Computed values

According to PBEsol ΔSCF on r2SCAN+rVV10 geometries, a surface Ru atom (bonded to O and 9 Ru, and to Cl of the adsorbate; 1.1 Å below the adsorbate-free surface's top heavy atom; one of 3 alike) beside reacted ClF3 (split into Cl (on Ru) and 3 × F (on Ru)) on O(2×2)/Ru(0001) surface with hcp-site O at 1/4 ML coverage (areal coverage of 0.99 per square nanometer) (remark: its lab check passed, but had no case like this; other products may be lower) has a Ru 3d5/2 BE (vs. EF, one-point calibration to experiment) of 280.21 eV and a Ru 3d5/2 binding energy shift relative to the substrate peak of 0.22 eV.